Compound & Space group & System & Theory & B$_0$ [GPa] & measured \\
\hline
PtAu & P$\bar{6}$m2 & - & DFT (PBEsol) & 227 & - \\
TaC & F-43m & - & PET-MAD-S 1.6 (machine-learned potential) & 225 & TaC (Fm-3m): bulk modulus = 330 GPa (298 K, isothermal) \\
As$_2$Te$_2$Se & R3m & with the lattice vectors of As$_2$Te$_2$S & PBE+D3(BJ) & 70 & - \\
Cu$_4$WO$_4$ & I4/mmm & - & MACE-MPA-0 (machine-learned potential) & 123 & - \\
Mg$_5$ZnS$_6$ & P4/mmm & - & MACE-MPA-0 (machine-learned potential) & 72 & - \\
Ga8Se7S & P3m1 & - & PET-MAD-S 1.6+D3(BJ) (machine-learned potential) & 35 & - \\
ScFe5 & P6/mmm & - & MACE-MPA-0 (machine-learned potential) & 124 & - \\
InB$_5$P$_2$Sb$_4$ & P3m1 & - & MACE-MPA-0 (machine-learned potential) & 110 & - \\
rock-salt titanium nitride & - & - & DFT (PBEsol) & 302 & bulk modulus = 318 GPa (rock-salt) \\
AlBNAs & Pmm2 & - & DFT (PBEsol) & 141 & - \\
NiAgCu$_2$ & R$\bar{3}$m & - & EAM (force field) & 115 & - \\
TaNbN$_2$ & Imm2 & - & PET-MAD-S 1.6+D3(BJ) (machine-learned potential) & 299 & - \\